Formula, Space group, Method, Result
InZnAuSc, F-43m, r2SCAN, unit cell dimension a 6.666 Å; crystallographic density Dx 9.465 g/cm3; avg. NN distance rNN 2.887 Å
Ba₄ClF₇, Pm, HSE06, formation energy -3.81 eV atom⁻¹